According to DFT (r2SCAN), a nearest-neighbor Cu$_\text{Zn}$–Vac$_\text{O}$ pair in wurtzite ZnO (space group P6$_3$mc) (charge -1, atom: Zn with 3 O at 2.01 to 2.02 Å and 1 Cu at 2.52 Å, 1.7 Å from the defect) has a Zn Bader charge q (ground state) of 0.95 e and a defect-induced change in the Bader charge on zinc of -0.32 e.
At the r2SCAN on r2SCAN+rVV10 geometries level, a surface Zn atom (bonded to 4 O; 2.5 Å below the adsorbate-free surface's top heavy atom) beside reacted ClF3 (split into ClF2O (with O from the slab, on In) and F (on In)) on amorphous InGaZnO$_4$ with a surface OH density of 6.9 nm⁻² (θ = 0.86 nm⁻²) (remark: one small patch, and a learned potential made the glass; the surface is metastable, as it has a lower form; other products may be lower) shows a ground-state QTAIM charge of Zn of 1.31 e and a Bader charge on core-ionised Zn, counting the hole's positive charge of 1.90 e.
According to DFT (r2SCAN), interstitial Zn in amorphous Si$_4$O$_5$N$_2$ (q = 0, cell-to-cell mean) (remark: a learned potential made the glass) has a q$_{Bader}$(Zn) at the migration saddle of 0.15 e, a net spin moment at the migration saddle point of 0 μ_B, a d$_{NN}$(Zn) at the migration transition state of 2.54 Å and an elastic strain energy of the glass network at the migration transition state of 0.38 eV.